Calculated properties

With DFT-r2SCAN, we obtain for CrV<sub>6</sub>Si (Pm-3) an E<sub>f</sub> of -0.2 eV atom⁻¹.
With r2SCAN+rVV10, we obtain for BiK<sub>3</sub>Se<sub>3</sub> (P2<sub>1</sub>3) an E<sub>f</sub> of -1.1 eV atom⁻¹.